Simulation summary

We ran r²SCAN on a Ga atom (bonded to 5 O; 3.02 Å from the defect) at an O vacancy (charge +2; the missing O was bonded to 2 In and 1 Zn; nearest metals Zn at 2.2 Å, In at 2.3 Å, In at 2.9 Å, Ga at 3.0 Å and In at 3.6 Å) in amorphous InGaZnO_x (In/Ga/Zn molar ratio 10/1/1) (remark: such values missed their lab check; a learned potential made the glass) and found that its ⁷¹Ga QCC (C_Q) is -9.6 MHz and its quadrupolar asymmetry parameter η_Q is 0.25.
When the aqueous cleavage of the Si-N bond of Si(NHSiH3)(NH2)2-NH2 (a cluster model of silicon nitride) by two HF (3 further explicit waters, etchant at 1 mol/L, its parts already together, associative path) is calculated with ωB97M-V/C-PCM//B3LYP-D4 (remark: this method missed its lab check), the ΔG(separated reactants → reactant complex) at 25 °C is -7.6 kJ/mol, the Gibbs free energy of the first transition state (Si-F bond formation) relative to the separated reactants at 25 °C is 10.7 kJ/mol, the ΔG for forming the first intermediate, an adduct, from the separate reactants at 25 °C is -45.6 kJ/mol, the G_rel of intermediate 2 (adduct, 25 °C, reference: reactants at infinite separation) is -45.5 kJ/mol, the G_rel of the 2nd TS (2 H transfers, T = 25 °C, zero at isolated reactants) is -34.7 kJ/mol and the Int3 adduct free energy vs. free reactants (25 °C) is -73.0 kJ/mol.
When Cd on Si's site in CoSi2 [Fm-3m] is calculated with r²SCAN, the partial charge on cadmium from Bader analysis is 0.26 e, the Cd magnetic moment is 0 μB, the relaxation volume is 10.0 Å3, the minimum Cd-Co distance is 2.45 Å and the minimum Cd-Si distance is 2.72 Å.
We ran r2SCAN+rVV10 on a supported 2-atom Cu cluster on bare NiSi(010) (Pnma, shortest axis along b) (most stable structure found, including reactions with the surface) (remark: this method missed its lab check; may include a change of the surface itself; it reacts with the surface, and a lower structure may well be missing; the thin slab distorts; the surface is metastable, as it has a lower form) and found that its E_b/n relative to isolated adatoms (positive = attractive) is -0.18 eV.
When solid Fe(C12H13)(C5H5) (C12H13 has SMILES C1=CC(CCc2ccc[cH-]2)=CC1) (P21/c molecular crystal, primitive cell of 4 formula units, disorder represented by an ordered model) is calculated with rev-vdW-DF2 (remark: this method missed its lab check on differences between like compounds; this functional's sublimation energies depend on the pseudopotentials), the vibrationless sublimation energy Δ_subE at 0 K is 124.5 kJ/mol, the estimated sublimation enthalpy ΔH_sub at 298 K (static ΔE_sub − 2RT) is 119.5 kJ/mol, the crystal dissociation energy into unrelaxed monomers is 126.2 kJ/mol and the intramolecular energy change on going from the crystal conformation to the relaxed gas-phase conformation is -1.8 kJ/mol.
When an O vacancy near the interface of HfSiO4 on Si(001) (0.9 Å into the amorphous HfSiO4 from interface 1, the upper (001) face of Si against HfSiO4, total charge 0, reaction: Si-Si + H2 → Si-H + H-Si) is calculated with r²SCAN (remark: one path at one site in one model; not checked against measurements), the IS energy referenced to the separated reactants, neutral site and gas-phase H2 is 0.22 eV, the transition-state energy relative to the isolated neutral site and gas-phase H2 is 1.65 eV and the FS energy referenced to the separated reactants, neutral site and gas-phase H2 is -0.36 eV.
We ran HSE06 on Ni on Si's site in Si2N2O [Cmc21] (charge 0, spin 2, about C1 symmetry, nucleus: Si with 1 O at 1.61 Å and 3 N at 1.71 to 1.76 Å, 3.1 Å from the atom with the most spin) (remark: the isotropic part lacks core polarization) and found that its eigenvalue of A(²⁹Si) closest to zero is 6.55 MHz, its intermediate-magnitude principal value of the ²⁹Si hyperfine tensor is 7.21 MHz and its largest-magnitude principal component of A(²⁹Si) is 7.64 MHz.
We ran HSE06-D3(BJ)//r2SCAN+rVV10 on the reaction O-H* + O-Ti(NMe2)3* → (O)2Ti(NMe2)2* + HNMe2 (later ligand exchange; following O-H* + Ti(NMe2)4 → O-Ti(NMe2)3* + HNMe2; the grafted Ti is bonded to one O of the surface) on Si(100)-2×1 slab with one OH on every dimer atom on one side of the row and one H on every dimer atom on the other (lateral cell size 1.18 nm²) (remark: its k-points omit Γ, so the gap may be too wide) and found that its calculated E_LUMO − E_HOMO of the thin slab before the step (surface states counted) is 1.98 eV, its energy of the slab's highest occupied state with respect to vacuum prior to reaction is -4.67 eV and its pre-reaction slab LUMO (vs. vacuum) is -2.69 eV.
When wet-chemical oxidation of the Ge-Ge bond in the germanium model cluster Ge(OH)3-GeH3 by aqueous peracetic acid containing HF (multi-step oxidation pathway, 3 extra explicit waters, 1 mol L⁻¹ pre-associated etchant) is calculated with PBE0-D3(BJ)/SMD//B3LYP-D4 (remark: this method missed its lab check; ωB97M-V's barriers for Ge and SiGe are far above those from measured etch rates), the free energy of activation ΔG_act (25 °C, max. rise from reactants or any prior minimum) is 87.0 kJ/mol and the log₁₀(k_TST/s⁻¹) per bond (25 °C, [preassociated etchant] = 1 M) is -2.4.
We ran ωB97X-D3(BJ) on gaseous TiBrCl3 and found that its net dipole moment is 0.17 D.
When Si2Cl6* dissociation to SiCl2SiCl3* and Cl* on C6H6-precovered (1.7 nm⁻²), Si-terminated C54-TiSi2(111) (lateral cell area: 1.82 nm²) is calculated with harmonic transition-state theory on RPBE//rev-vdW-DF2 (remark: may be too fast, as any rise to the separated fragments isn't counted), the log10 γ (reaction probability per gas-phase collision with the surface, no blocking by the layer, 300 °C) is -16.2.
We ran optB88-vdW on rev-vdW-DF2 geometries on an ordered monolayer of the thiol C4H10S (R-SH → RS* + H*, R = butyl, H* on a surface anion) on adsorbate-free rutile-type GeO2(110) (packing density 3.74 molecules/nm², 2 per supercell) (remark: not checked against measurements; sensitive to the slab's thickness) and found that its reaction energy per molecule relative to the uncoated surface and gas-phase molecules (negative = favorable) is -1.59 eV.
We ran r2SCAN+rVV10 on rescaled rev-vdW-DF2 geometries on Zr substituting for one Si atom at a depth of 0.6 Å in Co/Si-terminated CoSi(100) (remark: the same calculation in rev-vdW-DF2 missed its lab check on pure metals; the slab may have a lower magnetic state; the clean slab may be magnetic) and found that its formation energy of substitutional Zr on the Si site (referenced to the elemental solids) is 0.37 eV.
When perovskite BaTiO3:Y,Al (6 Y_Ba + 6 Al_Ti per 8 f.u.) (single SQS, fully relaxed, space group Cc, pseudocubic a ≤ b ≤ c) is calculated with PBEsol on r2SCAN+rVV10 geometries (remark: not checked against measurements), the mean Z*_aa(Al) is 2.94 e, the average Z*_bb(Al) is 3.24 e, the mean Z*_cc(Al) is 3.24 e, the mean Z*_aa(Ti) is 6.61 e, the average Z*_bb(Ti) is 5.17 e and the mean Z*_cc(Ti) is 5.17 e.
We ran RPBE on r2SCAN geometries on Ag diffusing by the vacancy mechanism in cubic zirconium(IV) carbide [Fm-3m] (substitutional on the C site, paired with V_C) (remark: the same calculation in r2SCAN missed its lab check) and found that its extrinsic diffusion activation energy (fixed vacancy concentration) is 3.00 eV.
We ran HSE06 on r2SCAN+rVV10 geometries on (Be, Hf) co-doped layered hexagonal AlN with 25% Be and 25% Hf on the cation sites, layers held flat (stress-free, Al24Be12Hf12N48 SQS supercell, one configuration) (remark: this method missed its lab check) and found that its calculated band gap (counting any defect levels) is 1.6 eV.
We ran HSE06 on r2SCAN geometries on an O atom (bonded to 2 In and 1 Ga; 2.74 Å from the defect) at an O vacancy with one H 3.4 Å away (charge -1; as H on metal; the missing O was bonded to 1 In, 1 Ga and 2 Zn; the metals nearest to the vacant site are In at 1.4 Å, In at 2.1 Å, In at 2.1 Å, Zn at 3.0 Å and Ga at 3.4 Å) in amorphous InGaZnO_x (In/Ga/Zn molar ratio 4/2/3) (remark: such values missed their lab check; a learned potential made the glass; metals trap two of the electrons, and in HSE06 such forms are almost never as stable as charge +1) and found that its ¹⁷O quadrupolar coupling constant C_Q is 5.04 MHz.
We ran r2SCAN+rVV10 on Sc/Mo-codoped ZrO2 in the antipolar Pbca phase, 6.25 cation% Sc and 3.12 cation% Mo (stress-free, Zr29Sc2MoO64 SQS supercell, one configuration) and found that its effective coordination number around Sc is 6.8, its average length of bonds to Sc is 2.168 Å, its effective coordination number around Zr is 6.8, its average length of bonds to Zr is 2.146 Å, its effective coordination number around Mo is 6.5 and its average length of bonds to Mo is 1.978 Å.
We ran LAK with a full core hole on r2SCAN geometries on an O atom (neighbours Ga at 1.84 Å (which has 4 O), Ga at 1.89 Å (4 O), In at 2.20 Å (5 O); 2.44 Å from the defect) at an O vacancy (charge +2; the missing O was bonded to 3 Ga; nearest metals Ga at 2.1 Å, Ga at 2.6 Å, Ga at 2.7 Å, Ga at 3.1 Å and Ga at 3.4 Å) in amorphous indium-gallium oxide (1:5 In:Ga) (remark: such values missed their lab check; a learned potential made the glass; includes a lasting rearrangement of the glass) and found that its chemical shift of the O K absorption edge onset vs. the same atom with the defect absent is 0.43 eV and its O K-edge XANES centroid shift (same atom, with defect minus without) is -0.45 eV.
When the metal atom (of those within 4 Å) whose 1s level changes most at interstitial H (charge +1) in amorphous In-Ga-Zn oxide (In:Ga:Zn = 3:2:1) is calculated with r²SCAN (remark: such values missed their lab check, which had only other elements; a learned potential made the glass; some sites include a lasting rearrangement of the glass), the mean absolute nuclear quadrupole coupling constant C_Q of indium-115 across 12 sites where that atom is indium is 257 MHz, the min. absolute ¹¹⁵In QCC (C_Q, 12 In sites) is 108 MHz, the largest ¹¹⁵In NMR quadrupolar coupling magnitude C_Q among 12 sites where the atom in question is indium is 408 MHz and the ¹¹⁵In C_Q magnitude std. dev. (1σ, 12 In sites) is 94 MHz.
We ran PBEsol ΔSCF on r2SCAN+rVV10 geometries on a surface Al atom (bonded to 4 O, and to Cl of the adsorbate; 1.0 Å below the adsorbate-free surface's top heavy atom) beside reacted BCl3 (split into BCl2 (on Al and O) and Cl (on Al)) on Al2O3 (amorphous, bare surface) (θ = 0.90 nm⁻²) (remark: its lab check passed, but had no case like this; one small patch, and a learned potential made the glass; its calibration, in a metal, may not carry over; other products may be lower) and found that its Al 2p3/2 BE (vs. E_vac of the adsorbate-free surface, one-point calibration to experiment) is 80.34 eV.
When a Si dangling bond (backed by three Si) near the interface of HfO2 on Si(001) (0.7 Å into the Si from interface 2, the lower (001) face of Si against HfO2, total charge 0, reaction: Si-H → H in one of that atom's back bonds) is calculated with r2SCAN + harmonic transition-state theory (remark: one path at one site in one model; only H's modes are counted, with one too many at the saddle; no tunnelling; the same calculation in HSE06 missed its lab check), the forward-rate isotope ratio, H over D, at T = 125 °C is 1.2 and the forward-rate isotope ratio, H over D, at T = 400 °C is 1.1.
We ran B3LYP-D4/C-PCM on the intermediate in the aqueous cleavage of the Ge-Ge bond of Ge(GeH3)3-GeH3 (a cluster model of germanium) by HF with H3O⁺ (3 further explicit waters, etchant at 1 mol/L, its parts already together, dissociative path; at this point: with the bond broken and nothing in its place) and found that its Ge(central)–Ge(leaving) bond length is 3.205 Å.
When a Cu substitutional on Al in tetragonal InAlP2 [P-4m2] is calculated with r2SCAN with HSE06 band edges (remark: a charge may not be stable; this method missed its lab check), the maximum stable charge state is 1 e.